DFT results

With PBEsol, we obtain for the (010) surface of Pb5S3Se2 [Immm] (6.1 Å film) an E_vac − E_CBM of 3.05 eV.

With PBEsol, we obtain for a free-standing 2D crystal of GaN an E_vac − E_CBM of 3.06 eV.

Calculations on a (11-20)-oriented surface of GaInNSb [#156] (t_film = 7.7 Å) with RPBE+D3 yield an E_vac − E_CBM of 4.07 eV.

With TPSS, we obtain for a free-standing 2D crystal of MoSSe an E_vac − E_CBM of 4.16 eV.

With LDA, we obtain for a free-standing 2D crystal of skippenite (Bi₂Se₂Te) (1 ML) an E_vac − E_CBM of 4.90 eV.

Calculations on a free-standing 2D crystal of In₃AlSe₄ [#1] (number of layers: 4) with r2SCAN+D4 (remark: doubtful) yield an E_vac − E_CBM of 3.90 eV.

With PBEsol, we obtain for a (11-20)-oriented surface of MoNaO₂ [#166] (t_film = 5.6 Å) an E_vac − E_CBM of 2.01 eV.

With WC, we obtain for a (0001)-oriented surface of alpha-quartz SiO₂ [#154] (t_film = 9.1 Å) an E_vac − E_CBM of 4.61 eV. Experimentally, SiO2 (amorphous) has an electron affinity of 0.9 eV (298 K).

With HSE06@PBE, we obtain for a (100)-oriented surface of ZrO₂ [#137] (t_film = 5.3 Å) an E_vac − E_CBM of 1.39 eV. In the lab, ZrO2 (phase not stated) shows an electron affinity of 2.4 eV.

With HSE06, we obtain for the (11-20) surface of ScAl3N4 [P3m1] (8.0 Å film) an E_vac − E_CBM of 2.05 eV.

Calculations on the (001) surface of monoclinic HfO2 [P21/c] (5.3 Å film) with r2SCAN (remark: doubtful: a label or description may not fit the structure that was computed) yield an E_vac − E_CBM of 2.65 eV. In experiments on HfO2 (phase not stated), the electron affinity is 2.5 eV.

With revPBE, we obtain for a (110)-oriented surface of InSc₄N₅ [#12] (t_film = 12.1 Å) an E_vac − E_CBM of 2.44 eV.

With r2SCAN, we obtain for a (11-20)-oriented surface of ZnK₄As₂ [#166] (t_film = 5.7 Å) an E_vac − E_CBM of 1.30 eV.

With r2SCAN, we obtain for a (100)-oriented surface of SnTiO₄ [#119] (t_film = 7.6 Å) an E_vac − E_CBM of 3.99 eV.

Calculations on a free-standing 2D crystal of Ga₈Te₃SeS₄ with LDA (remark: doubtful) yield an E_vac − E_CBM of 4.29 eV.

With r2SCAN, we obtain for a free-standing 2D crystal of LiSbO₂ [#99] (1 ML) (remark: doubtful) an E_vac − E_CBM of 3.04 eV.